Computed values

compound	system	theory	remark	energy change on adsorption of the intact molecule (negative if bound) [eV]
clean (110) surface of tungsten	trichloro(cyclopentadienyl)hafnium adsorbed on a full inhibitor layer of acetic acid (bound by AcOH → C2H3O2* + ½ H2; 7.4 per nm²), 1.48 nm² cell	optB88-vdW//r²SCAN+rVV10	not checked against measurements	-0.69
amorphous SiO2 film surface with an areal OH density of 4.1/nm²	MoO2Cl2 adsorbed on a full inhibitor layer of 1,3-diisopropylimidazol-2-ylidene (bound by IiPr + H* → C9H17N2*; 0.7 per nm²), 1.45 nm² cell	HSE06-D3(BJ)//r²SCAN+rVV10	not checked against measurements; one patch of a glass that a learned potential made; the slab has a lower form	-1.65
bare Mo(110)	Mo(CO)6 adsorbed on a full inhibitor layer of 1-octanethiol (bound by OctSH → C8H17S* + ½ H2; 5.9 per nm²), less one molecule per cell,, 1.54 nm² cell	r²SCAN+rVV10	not checked against measurements; the reference layer relaxed to a lower form	-0.44
amorphous TiO2 film surface with an areal OH density of 4.1/nm²	MoCl5 adsorbed on a full inhibitor layer of 3-hexyne (bound by hexyne + H* → C6H11*; 2.7 per nm²), less one molecule per cell,, 1.46 nm² cell	HSE06-D3(BJ)//r²SCAN+rVV10	not checked against measurements; one patch of a glass that a learned potential made	-1.44
a-Si3N4 surface bearing 4.3 NH2 groups and 4.3 NH groups per nm²	dicarbonyl(methylcyclopentadienyl)(nitrosyl)molybdenum adsorbed, 1.16 nm² cell	optB88-vdW//r²SCAN+rVV10	not checked against measurements; one patch of a glass that a learned potential made; the slab has a lower form	-1.00
bare C54-phase TiSi2(001)	MoO2Cl2 adsorbed on a full inhibitor layer of acetylacetone (enol) (bound by Hacac → C5H7O2* + H*; 2.6 per nm²), 1.57 nm² cell	r²SCAN+rVV10	not checked against measurements; the adsorbed precursor is ionized, so this holds only at about one per cell; the slab has a lower form	-0.95
amorphous Al2O3 with 7.2 OH per nm²	H2 adsorbed on a full inhibitor layer of pyrrole (bound by pyrrole + OH* → C4H4N* + H2O; 2.7 per nm²), 1.11 nm² cell	optB88-vdW//r²SCAN+rVV10	r2SCAN+rVV10 missed its lab check on layers' densities and losses; one patch of a glass that a learned potential made; the slab has a lower form	-0.13
clean (0001) surface of ruthenium	bis(ethylcyclopentadienyl)ruthenium adsorbed on a full inhibitor layer of butylamine (bound by BuNH2 → C4H10N* + ½ H2; 2.5 per nm²), 1.57 nm² cell	r²SCAN+rVV10	not checked against measurements	-0.91
H-passivated Si(110) with a single H bonded to every outermost Si atom	SiH4 adsorbed, 1.25 nm² cell	HSE06-D3(BJ)//r²SCAN+rVV10	not checked against measurements	-0.21
amorphous HfO2 with 6.7 OH per nm²	tricarbonyl(trimethylenemethane)ruthenium adsorbed on a full inhibitor layer of 3-hexyne (bound by hexyne + H* → C6H11*; 2.5 per nm²), less one molecule per cell,, 1.19 nm² cell	HSE06-D3(BJ)//r²SCAN+rVV10	not checked against measurements; one patch of a glass that a learned potential made	-0.90
unpassivated, adsorbate-free p(2x2) Si0.5Ge0.5(100) with buckled surface dimers	GeH4 adsorbed, 1.22 nm² cell	r²SCAN+rVV10	not checked against measurements; one random arrangement of the alloy	-0.49
Cu2O(100) surface bearing 5.6 bridging OH groups per nm², representing the native oxide of copper	acetic acid adsorbed, 1.43 nm² cell	rev-vdW-DF2//r²SCAN+rVV10	not checked against measurements	-0.79
clean (111) surface of copper	HfI4 adsorbed on a full inhibitor layer of pyridine (bound by pyridine → C5H4N* + ½ H2; 4.7 per nm²), 1.48 nm² cell	rev-vdW-DF2//r²SCAN+rVV10	not checked against measurements	-0.57
TiN (100), bare	bis(ethylbenzene)molybdenum adsorbed on a full inhibitor layer of butanal (bound by butanal → C4H7O* + ½ H2; 5.6 per nm²), less one molecule per cell,, 1.78 nm² cell	rev-vdW-DF2//r²SCAN+rVV10	not checked against measurements	-0.77